Simulation summary

Si₂H₆ adsorbed on Si-terminated TaSi₂(101̄2) with 11.8 × 10¹⁴ atoms/cm² of predeposited Si, surface cell area 1.53 nm² by rev-vdW-DF2 -> longest Si-H bond length within the adsorbate 1.50 Å, Si-Si bond length within the adsorbate 2.35 Å
Si2H6 adsorbed on Rh(211) precovered with 1.7 acac per nm², 1.78 nm² cell, acac: acetylacetonate by rev-vdW-DF2 (remark: it may split as it lands) -> longest Si-H bond length within the adsorbate 1.50 Å, Si-Si bond length within the adsorbate 2.35 Å
Si₂H₆ adsorbed on the (111) surface of Ir precovered with 2.5 Me-amd per nm², 1.61 nm² cell, Me-amd: N,N'-dimethylacetamidinate by rev-vdW-DF2 (remark: it may split as it lands) -> longest Si-H bond length within the adsorbate 1.50 Å, Si-Si bond length within the adsorbate 2.35 Å
Si₃H₈* on NbSi₂(101̄2) (Si-terminated) with 5.2 I per nm² pre-adsorbed, surface cell area 1.53 nm² by rev-vdW-DF2 (remark: an adsorbed state may be short-lived) -> longest Si-H bond length within the adsorbate 1.50 Å, Si-Si bond length within the adsorbate 2.35 Å